Computed values

RuCl₄(ads) on RuAl(110) with Al/Ru termination
functional: rev-vdW-DF2
shortest bond from adsorbate Ru to surface Al: 2.32 Å
shortest bond from adsorbate Cl to surface Ru: 2.38 Å
Ru-Cl bond length within the adsorbate: 2.37 Å